r2SCAN meta-GGA predicts that Zr2TiNi3PdAs4 in #6 has an average Bader volume per Zr atom of 13.6 Å3, an average Bader volume per Ti atom of 10.3 Å3, an average Bader volume per Ni atom of 13.2 Å3, an average Bader volume per Pd atom of 17.8 Å3 and an average Bader volume per As atom of 20.5 Å3.
r2SCAN meta-GGA gives Mg3Pt7 in #12 a free-carrier plasma frequency of 3.76 eV, a root-mean-square Fermi velocity of 3.66 ×10⁵ m/s, a ρ0λ product of 14.7 ×10⁻¹⁶ Ω m², a lowest Drude plasma frequency of 3.04 eV, a max. plasma freq. of 4.14 eV and a figure of merit ρλ along the optimal transport axis of 12.0 ×10⁻¹⁶ Ω m².
r²SCAN+rVV10 gives Tl2CeU2S6 in #12 a first-neighbor distance r(U–S) of 2.75 Å, a first-neighbor distance r(Ce–S) of 2.83 Å and a first-neighbor distance r(Tl–S) of 3.21 Å.
r2SCAN meta-GGA predicts that Ta2WZn in #123 has a computed band-gap energy (incl. SOC) of 0.00 eV.
r²SCAN+U predicts that CaMn2F10 in #5 has a hole effective mass at 2° from the a axis of 15 m₀ and a b-axis hole mass mh,b of 25 m₀.
r²SCAN shifted to the HSE06 gap predicts that La2InN3 in C2/c has a computed energy difference ΔE (absorption onset minus band gap) of 0.07 eV, an optical absorption edge at 10 μm⁻¹ (direct transitions only) of 3.10 eV, an α_direct at λ = 589 nm of 0.00 per μm and an ideal solar cell efficiency for a 0.5 μm thick absorber with direct absorption only of 8.8 %.
r²SCAN+rVV10 gives C15H18N4 in #2 an average Bader volume per C atom of 9.3 Å3, an average Bader volume per H atom of 6.7 Å3 and an average Bader volume per N atom of 13.4 Å3.
r²SCAN+U+rVV10 gives MnC6O6N2H6S2F6 in #2 a number of 2p electrons per fluorine atom in filled states of 5.1 and a band center ε_2p − E_VBM of occupied F states of -6.19 eV.
r2SCAN meta-GGA gives Rb3NpO4(OH)2·3H2O in C2/c a convex hull distance ΔE_hull of 0.0 meV atom⁻¹, an E_coh of 4.08 eV/atom, a crystal density of 4.08 g/cc and a spin-orbit-corrected formation energy per atom of -1.674 eV/atom.
r2SCAN meta-GGA gives skutterudite CePt4Ge12 an electric field gradient Vzz at Ge of 5.72 ×10²¹ V/m², a quadrupole asymmetry parameter for germanium of 0.11, a magnitude of e²qQ/h at the Ge site of 27.1 MHz and a highest ν_NQR(Ge) of 4.52 MHz.
r²SCAN+rVV10 shifted to the HSE06 gap predicts that PbCe2Cl2 in #164 has a n(0) of 3.54, an electronic contribution to the dielectric constant of 12.5, a refractive index n (λ = 589 nm) of 2.56, a long-wavelength Δn of 0.374, an optical anisotropy Δn (589 nm) of 1.286 and an optical absorption edge at 1 μm⁻¹ (direct transitions only) of 0.90 eV.
r2SCAN meta-GGA gives Y2Pt4Zn5 in #69 a ħω_p (intraband, unscreened) of 3.20 eV, a lowest bare plasma energy over all polarisations of 2.25 eV, a lowest volume plasmon energy Ep of 12.49 eV, a plasmonic quality factor −ε1/ε2 at 633 nm of 0.33, a solar absorptance of an opaque sample of 41 % and a T_vis of a 10 nm film of 33 %.
r2SCAN meta-GGA gives YAgAs2 in #62 a number of 4d electrons per yttrium atom in filled states of 2.1, a number of 4d electrons per silver atom in filled states of 9.8, a centroid of the occupied Ag 4d PDOS (EF = 0) of -4.77 eV, a number of 4s electrons per arsenic atom in filled states of 1.6, a centroid of the occupied As 4s PDOS (EF = 0) of -10.86 eV and a number of 4p electrons per arsenic atom in filled states of 3.7.
r²SCAN+rVV10 gives Sr2AgAuBi2 in #187 a real permittivity ε′ at 633 nm of 28 and an ε″(633 nm) of 22.
r2SCAN meta-GGA predicts that Fe2VS4 in #8 has a largest spin magnetic moment in an atom-centered sphere of 3.51 μ_B.
r2SCAN meta-GGA predicts that TmZnGa in #194 has a ρ × λ (worst axis) of 33.2 ×10⁻¹⁶ Ω m².
r2SCAN meta-GGA predicts that ScRu6As4 in #187 has a modulus of rigidity (G) of 95.4 GPa, an E of 250 GPa, a Poisson coefficient of 0.31, a crystal density of 9.55 g/cc, a K of 222 GPa and a universal anisotropic index of 0.08.
r2SCAN meta-GGA gives Fe3Co5 in C2 a number of 3d electrons per iron atom in filled states of 6.7, a centroid of the occupied Fe 3d PDOS (EF = 0) of -3.27 eV, a number of 3d electrons per cobalt atom in filled states of 7.7 and a centroid of the occupied Co 3d PDOS (EF = 0) of -3.13 eV.
r2SCAN meta-GGA gives KVSe2 in R-3m a first-neighbor distance r(V–Se) of 2.62 Å and a first-neighbor distance r(K–Se) of 3.23 Å.
r2SCAN meta-GGA gives WRh2 in #62 an average net Bader charge per W atom of 0.95 e and an average net Bader charge per Rh atom of -0.48 e.
r2SCAN meta-GGA predicts that bcc magnesium has a R at λ = 450 nm of 92 %, a R at λ = 550 nm of 91 %, a R at λ = 633 nm of 92 % and a R at λ = 650 nm of 92 %.
r²SCAN+rVV10 predicts that SrZrSe3 in Pnma has a conduction-band effective mass of 0.58 m₀.
r²SCAN+U+rVV10 gives MgNiBr4 in #166 a net magnetic moment μ of 0.33 μB/atom.
r2SCAN meta-GGA gives Ba2AgGa4Ge3 in #115 an average net Bader charge per Ba atom of 1.25 e, an average net Bader charge per Ag atom of -0.54 e, an average net Bader charge per Ga atom of 0.00 e and an average net Bader charge per Ge atom of -0.65 e.